First-principles data

| Compound | Symmetry | System | Theory | Result |
|---|---|---|---|---|
| Ti₅Cu₃ | P-4m2 | - | vdW-DF | density of electronic states g(E) within roughly 0.2 eV on either side of the Fermi level 1.276 states/eV per atom; spin polarisation near the Fermi level 7.91 %; highest spin moment of any atom 0.342 Bohr magnetons |
| NbTa₇ | P4/mmm | - | SOGGA | density of electronic states g(E) within roughly 0.2 eV on either side of the Fermi level 1.349 states/eV per atom |
| TaIrGa₅ | P4/mmm | on the lattice of ZrIrGa5 | DFT (r2SCAN) | density of electronic states g(E) within roughly 0.2 eV on either side of the Fermi level 0.385 states/eV per atom |
| YNiGe | P63/mmc | on the lattice of YNiSi | DFT (r2SCAN) | density of electronic states g(E) within roughly 0.2 eV on either side of the Fermi level 0.808 states/eV per atom; highest spin moment of any atom 0.000 Bohr magnetons |
| GeSb2Se2Te2 | R-3m | +1% biaxial strain in the (10-10) plane | DFT (PBEsol) | density of electronic states g(E) within roughly 0.2 eV on either side of the Fermi level 0.128 states/eV per atom; energy relative to the unstrained structure 1.586 meV atom⁻¹; mean in-plane stress σ∥ (positive = tensile) 0.919 GPa |
| Sc₃ZrO | Pm-3m | - | hybrid DFT (HSE06) | density of electronic states g(E) within roughly 0.2 eV on either side of the Fermi level 1.006 states/eV per atom |
| TaAg₂Al₃ | P4mm | - | DFT (LDA) | density of electronic states g(E) within roughly 0.2 eV on either side of the Fermi level 0.446 states/eV per atom |
| Mg₂La₂Au₂Si₃Ge | C2 | - | vdW-DF-cx | density of electronic states g(E) within roughly 0.2 eV on either side of the Fermi level 0.407 states/eV per atom |
| CaRu₂As₂ | I4/mmm | - | SCAN | density of electronic states g(E) within roughly 0.2 eV on either side of the Fermi level 0.282 states/eV per atom |
| Au₄CuGa | Cmmm | - | optB86b-vdW | density of electronic states g(E) within roughly 0.2 eV on either side of the Fermi level 0.331 states/eV per atom |
| BaAu₃Ga₂ | P6/mmm | on the lattice of BaPd3Ga2 | AM05 | density of electronic states g(E) within roughly 0.2 eV on either side of the Fermi level 0.460 states/eV per atom |
| WNi₃ | Pm-3n | - | r2SCAN-L | density of electronic states g(E) within roughly 0.2 eV on either side of the Fermi level 0.270 states/eV per atom |
| TaV₃In₂C₂ | P3m1 | - | MS0 | density of electronic states g(E) within roughly 0.2 eV on either side of the Fermi level 0.619 states/eV per atom |
| Si₂GeSn | P3m1 | -3% biaxial strain in the (10-10) plane | rSCAN | density of electronic states g(E) within roughly 0.2 eV on either side of the Fermi level 0.110 states/eV per atom |
| NbZnIn₂ | P4/mmm | - | DFT (r2SCAN) | density of electronic states g(E) within roughly 0.2 eV on either side of the Fermi level 0.601 states/eV per atom; mean carrier speed at the Fermi energy 4.632 10⁵ m/s; polarization-averaged intraband plasma energy 4.927 eV; ħω_p,ab 4.877 eV; c-axis Drude plasma frequency 5.026 eV; ⟨ρλ⟩ (orientational average) 13.38 10⁻¹⁶ Ω m² |
| ScHf₂N₂ | Immm | on the lattice of ScTi2N2 | hybrid DFT (HSE06) | density of electronic states g(E) within roughly 0.2 eV on either side of the Fermi level 0.410 states/eV per atom |
| V₂PdCu | P4/mmm | - | DFT (PBEsol) | density of electronic states g(E) within roughly 0.2 eV on either side of the Fermi level 1.037 states/eV per atom; mean carrier speed at the Fermi energy 3.278 10⁵ m/s; GH 88.33 GPa; E_VRH 231.7 GPa; elastic stiffness c11 356.8 GPa; elastic stiffness c12 107.5 GPa |
| Hf₃Au₂ | I4/mmm | - | WC | density of electronic states g(E) within roughly 0.2 eV on either side of the Fermi level 1.003 states/eV per atom |
| Sr₂GaAl | R3m | - | optB88-vdW | density of electronic states g(E) within roughly 0.2 eV on either side of the Fermi level 0.512 states/eV per atom; GH 15.37 GPa; E_VRH 38.47 GPa; elastic stiffness c11 68.17 GPa; elastic stiffness c12 11.44 GPa; elastic stiffness c13 9.82 GPa |
| LuAl | Pm-3m | -0.8% uniaxial strain along [001] | DFT (r2SCAN) | density of electronic states g(E) within roughly 0.2 eV on either side of the Fermi level 0.367 states/eV per atom; mean carrier speed at the Fermi energy 6.915 10⁵ m/s; energy relative to the unstrained structure 0.209 meV atom⁻¹; uniaxial stress (tension positive) -0.341 GPa |
| RhGeO₄ | Cmmm | +2% uniaxial strain along [010] | DFT (LDA) | density of electronic states g(E) within roughly 0.2 eV on either side of the Fermi level 0.503 states/eV per atom; energy relative to the unstrained structure 6.580 meV atom⁻¹; uniaxial stress (tension positive) 10.36 GPa |
| ZrHfNi₂Ge₄ | P4mm | - | DFT (PBEsol) | density of electronic states g(E) within roughly 0.2 eV on either side of the Fermi level 0.592 states/eV per atom |
| Ru₂PtAl₃ | P4/mmm | - | hybrid DFT (HSE06) | density of electronic states g(E) within roughly 0.2 eV on either side of the Fermi level 0.243 states/eV per atom |
| PtAgCu₂ | P4mm | - | optB86b-vdW | density of electronic states g(E) within roughly 0.2 eV on either side of the Fermi level 0.345 states/eV per atom; mean carrier speed at the Fermi energy 8.053 10⁵ m/s |